Simulation summary

rev-vdW-DF2 run on the reaction NbBr5* + Si* → NbBr4* + SiBr* on Si-terminated NbSi2(10-12) precovered with 13.7 Si per nm², 1.53 nm² cell (remark: the layer has a lower arrangement that the search missed; the surface itself rearranges) finished: Nb–Br distance in the transition state, breaking bond = 2.62 angstrom, Br-Si separation at the saddle point for the nascent bond = 2.84 angstrom, magnitude of the TS imaginary frequency with the slab atoms held fixed = 15 cm⁻¹, net adsorbate charge at the transition state from Bader analysis = -0.19 e, zero-point energy correction to the forward activation energy = -0.01 eV